Computed values

With r2SCAN + T-matrix and Boltzmann transport, we obtain for F on C's site in 4H-SiC (P63mc) (4H polytype, hexagonal (h) C site, charge +1, F relaxed off the site, no free-carrier scattering, 1e20 defects/cm³, averaged over directions) (remark: this method missed its lab check on dopants that give free carriers; the defect's scattering is probably a little low) a kL (T = 200 K) of 266 W/m·K, a kL (T = 400 K) of 122 W/m·K and a kL (T = 600 K) of 85.2 W/m·K.